Computed values

We ran PBE0-D3(BJ)//ωB97X-D3(BJ) on gaseous SbCl2(SH) (name: dichloro(sulfanyl)antimony) (remark: not checked against measurements) and found that its first vertical ionization energy is 9.94 eV, its adiabatic ionization energy is 9.47 eV, its vertical electron affinity is 0.47 eV, its electron affinity E(optimized neutral) − E(optimized anion) is 1.91 eV and its first VDE of the corresponding monoanion is 3.19 eV. When gaseous TiOI (name: iodooxotitanium) is calculated with B2GP-PLYP-D3(BJ)//ωB97X-D3(BJ) (remark: not checked against measurements), the first vertical ionization energy is 8.01 eV, the adiabatic ionization energy is 7.62 eV and the electron affinity E(optimized neutral) − E(optimized anion) is 1.53 eV.